At the r2SCAN level, Be2Al6O11 (P2_1) shows an E_form of -3.23 eV per atom.